First-principles data

Q: What does r²SCAN ΔSCF give for a Sn(Hf)-F(O) pair in monoclinic hafnium oxide (P2_1/c, No. 14) (charge -1, on the O site with 3 Hf at 2.04 to 2.14 Å, atom: Hf with 6 O at 2.04 to 2.22 Å and 1 F at 2.19 Å, 2.2 Å from the defect) (remark: such values missed their lab check, which had only other elements; the frozen core may make Hf's shifts 10 to 20% too large)?
A: The ΔE_B(Hf 4f) relative to the perfect crystal is -0.09 eV, the Hf 4f initial-state CLS vs. defect-free bulk is -0.03 eV and the screening contribution to the Hf 4f binding-energy shift with respect to the pristine crystal is -0.06 eV.

Task: estimate the RPBE ΔSCF on r²SCAN+rVV10 geometries result for a surface Ti atom (bonded to 8 Si, and to Co of the adsorbate; level with the adsorbate-free surface's top heavy atom) beside reacted CoCp(CO)2 (split into C5H5Co (on Si and Ti), CO (on Ti) and CO (on Si and Ti)) on clean C54 TiSi2(001) surface (coverage 0.64 per nm²) (remark: its lab check passed, but had no case like this; the thin slab distorts; the surface is metastable, as it has a lower form; other products may be lower).
Answer: XPS chemical shift of Ti 2p3/2 from the substrate component 0.59 eV

Q: What does r2SCAN give for wurtzite GaN with Lu on 33.3% of the cation sites ((0001) film at -1% biaxial strain, one quasi-random Ga32Lu16N48 cell) (remark: not checked against measurements)?
A: The open-circuit LA velocity along c, v_L^D is 5.81 km s⁻¹.

Task: estimate the r²SCAN + T-matrix and Boltzmann transport result for S(C) in diamond (carbon) (neutral, 1e20 defects/cm³) (remark: this method missed its lab check).
Answer: κ_lat at 300 K with boundary scattering (L = 20 nm) 56.8 W m-1 K-1, κ_lat at 300 K with boundary scattering (L = 100 nm) 132 W m-1 K-1 and κ_lat at 300 K with boundary scattering (L = 1000 nm) 227 W m-1 K-1